{"compound": "wurtzite GaAs", "space_group": "P63mc", "system": "Cl substituting for As, 1 in 24", "method": "r2SCAN+SOC", "remark": "doubtful: it includes the strain energy of another functional's geometry", "substitutional energy [eV]": 1.89}
{"compound": "orthorhombic barium silver gold oxide (Ba4AgAuO6)", "space_group": "Cmcm", "system": "phosphorus incorporated on the oxygen sublattice (site 3 of 3), 1 in 12", "method": "HSE06 hybrid DFT", "remark": "doubtful: it includes the strain energy of another functional's geometry", "substitutional energy [eV]": 4.32}
{"compound": "trigonal hafnium zirconium titanium nitride (Hf2ZrTiN4)", "space_group": "P3m1", "system": "sulfur incorporated on the nitrogen sublattice (next to 6 Hf), 1 in 16", "method": "DFT-LDA", "remark": "doubtful: it includes the strain energy of another functional's geometry", "substitutional energy [eV]": 3.21}
{"compound": "monoclinic intermetallic MnPt4Pd3", "space_group": "C2/m", "system": "iron incorporated on the palladium sublattice (next to 4 Mn and 8 Pt), 1 in 12", "method": "DFT (PBEsol)", "substitutional energy [eV]": -0.08}